Simulation summary

Task: estimate the r²SCAN+rVV10 result for a neutral Cl vacancy (site 2 of 2) in Mn2Cl2BrI [Cm] (24-atom cell).
Answer: net spin moment of the cell 1 μB and largest spin moment on one atom 4.578 μB

Task: estimate the PBEsol+U+SOC result for V substituting for Sn in BeAg2SnS4 [I-4] (1 in 4).
Answer: net spin moment of the cell 1.002 μB, largest spin moment on one atom 1.276 μB and largest orbital moment on one atom, in size 0.031 μB

Q: What does DFT-r2SCAN give for vanadium on the In site in 3R-silver indium oxide (1/7 substitution)?
A: The net spin moment of the cell is 1.948 μB and the largest spin moment on one atom is 1.609 μB.

Task: estimate the rev-vdW-DF2 result for V substituting for Nb (next to 3 Se and 3 Te) in NbWSe2Te2 [P3m1] (16.7% V) (remark: doubtful).
Answer: net spin moment of the cell 2.364 μB

Q: What does TASK give for a neutral Bi self-interstitial (Bi_i) in BiAuSr2O6 [C2/m] (50 atoms/cell)?
A: The net spin moment of the cell is 1 μB and the largest spin moment on one atom is 0.166 μB.

Q: What does r²SCAN+rVV10 give for F substituting for O (next to 3 Ga and 1 Ni) in NiGa2O4 [Imma] (1 in 16) (remark: not the ground state; doubtful: the moment doesn't fit the electron count, so bands are partly filled on this k-mesh)?
A: The net spin moment of the cell is 7.625 μB and the largest spin moment on one atom is 1.646 μB.

Q: What does DFT-HSE06 give for Co6Ir5NiW4 [P1] (closely spaced dopants) (remark: doubtful: the cells may be in different spin or electronic states, so their differences needn't come from the stated change)?
A: The net spin moment of the cell is 16.27 μB.

Q: What does DFT-PBEsol give for a neutral missing P atom (VP) (site 4 of 6) in Ga4InBP6 [P1] (24 atoms/cell) (remark: doubtful)?
A: The net spin moment of the cell is 0.391 μB and the largest spin moment on one atom is 0.033 μB.

Task: estimate the r²SCAN+D3(BJ)-ATM result for Ga on the Ge site (GaGe) in orthorhombic perovskite zinc metagermanate (1/8 substitution).
Answer: net spin moment of the cell 0.960 μB and largest spin moment on one atom 0.059 μB

Task: estimate the DFT (LDA) result for N on the O site (N_O) (2-fold site) in nickel(II) metavanadate (NiV2O6) [Amm2] (16.7% N-doped).
Answer: net spin moment of the cell 3 μB and largest spin moment on one atom 1.607 μB

Q: What does DFT-r2SCAN give for Si substituting for O in rock-salt BaO [Fm-3m] (6.25% Si)?
A: The net spin moment of the cell is 2 μB.

Task: estimate the DFT (LDA) result for Bi on the Te site (BiTe) (site 2 of 4) in MoWSe2Te2 [P3m1] (1/12 substitution) (remark: doubtful).
Answer: net spin moment of the cell 0.250 μB and largest spin moment on one atom 0.056 μB

Q: What does DFT-PBEsol give for Cu on the Fe site (CuFe) in FeRb2Se2O6 [R-3m] (1/4 substitution)?
A: The net spin moment of the cell is 13 μB and the largest spin moment on one atom is 3.628 μB.

Q: What does r²SCAN+rVV10 give for a neutral Hf self-interstitial (Hf_i) in ZrHfBa2O6 [Fm-3m] (40 atoms/cell) (remark: doubtful: the moment doesn't fit the electron count, so bands are partly filled on this k-mesh)?
A: The net spin moment of the cell is 2.667 μB and the largest spin moment on one atom is 1.165 μB.

Task: estimate the DFT-r2SCAN result for Sn on the Al site (SnAl) in AlFe4W [F-43m] (1/4 substitution) (remark: doubtful: two programs disagree under PBEsol).
Answer: net spin moment of the cell 34.31 μB

Q: What does DFT-r2SCAN give for Sc substituting for Nb in Ca2Nb2O7 [Fd-3m] (1 in 8)?
A: The net spin moment of the cell is 2 μB and the largest spin moment on one atom is 0.436 μB.

Q: What does DFT (LDA) give for Ti on the Cd site (TiCd) in cadmium silicon diphosphide (CdSiP2) [I-42d] (1/10 substitution)?
A: The net spin moment of the cell is 2 μB and the largest spin moment on one atom is 1.686 μB.

Q: What does DFT-PBEsol give for Co substituting for Mg in MgC2 [P42/mnm] (1 in 16)?
A: The net spin moment of the cell is 1 μB and the largest spin moment on one atom is 0.948 μB.

Q: What does r²SCAN+rVV10 give for Se substituting for As in Na3AlAs2 [Ibam] (1 in 16) (remark: doubtful: the moment doesn't fit the electron count, so bands are partly filled on this k-mesh)?
A: The net spin moment of the cell is 0.500 μB and the largest spin moment on one atom is 0.033 μB.

Q: What does DFT (LDA) give for a neutral Al vacancy in In3Al2N5 [Imm2] (30-atom cell)?
A: The net spin moment of the cell is 3 μB and the largest spin moment on one atom is 0.633 μB.

Task: estimate the r²SCAN+D3(BJ)-ATM result for a neutral vanadium self-interstitial in V2BeO6 [C2] (36 atoms/cell).
Answer: net spin moment of the cell 5 μB

Task: estimate the DFT-r2SCAN result for Te on the I site (TeI) in Rb2N3I [P4/mbm] (1/8 substitution).
Answer: net spin moment of the cell 1 μB and largest spin moment on one atom 0.769 μB

Task: estimate the DFT-PBEsol result for Zr on the Mg site (ZrMg) in akimotoite (magnesium metasilicate) [R-3] (1/8 substitution).
Answer: net spin moment of the cell 2 μB and largest spin moment on one atom 0.864 μB

Task: estimate the rev-vdW-DF2 result for O on the N site (ON) (site 3 of 6) in Al2ScB3N6 [Cm] (5.56% O-doped).
Answer: net spin moment of the cell 0.998 μB and largest spin moment on one atom 0.209 μB

Task: estimate the rVV10 result for Mn6Ca3S2I16 [C2/m] (closely spaced dopants).
Answer: net spin moment of the cell 28 μB, largest spin moment on one atom 4.506 μB and interaction energy of the pair (negative for attraction) -0.519 eV

Task: estimate the r²SCAN+rVV10 result for Sb substituting for Te (10-fold site) in Tl4PbTe3 [I4/mcm] (16.7% Sb) (remark: doubtful: the moment doesn't fit the electron count, so bands are partly filled on this k-mesh).
Answer: net spin moment of the cell 0.666 μB and largest spin moment on one atom 0.248 μB

Q: What does v2-sregTM give for Gd on the Ca site (GdCa) in scheelite-type calcium molybdenum oxide (1/4 substitution)?
A: The net spin moment of the cell is 8 μB and the largest spin moment on one atom is 6.813 μB.

Q: What does DFT (LDA) give for a neutral Ac interstitial in AcOBr [P4/nmm] (24-atom cell)?
A: The net spin moment of the cell is 0.988 μB and the largest spin moment on one atom is 0.231 μB.

Q: What does DFT-r2SCAN give for Fe on the Ge site (FeGe) in GeAs2Te4 [R-3m] (1/4 substitution)?
A: The net spin moment of the cell is 4 μB and the largest spin moment on one atom is 3.307 μB.

Task: estimate the r²SCAN+rVV10 result for a neutral missing Mn atom (VMn) in manganese fluorotitanate (MnTiF6) [Fm-3m] (32 atoms/cell).
Answer: net spin moment of the cell 13 μB and largest spin moment on one atom 3.814 μB

Q: What does DFT-PBEsol give for Rb6Ag3Cr3Se2Cl16 [P1] (middle pair)?
A: The net spin moment of the cell is 7 μB, the largest spin moment on one atom is 2.771 μB and the interaction energy of the pair (negative for attraction) is -0.538 eV.

Task: estimate the r²SCAN+D3(BJ) result for a neutral Hf antisite on the vanadium site (Hf_V) in VHfO4 [P2/c] (24 atoms/cell).
Answer: net spin moment of the cell 3 μB and largest spin moment on one atom 0.836 μB